Simulation summary

Q: What does r2SCAN+rVV10 give for a single F atom adsorbed on Pt(111) (remark: the program warned about an electronic state)?
A: The nearest Pt neighbor distance at the minimum-energy binding site is 1.95 Å, the had at the global-minimum site (zero at the clean surface's outermost atom) is 2.02 Å, the Bader charge at the most stable site is -0.56 e and the magnitude of the Hirshfeld atomic spin population N↑ − N↓ of the adatom at the minimum-energy site is 0.00 μB.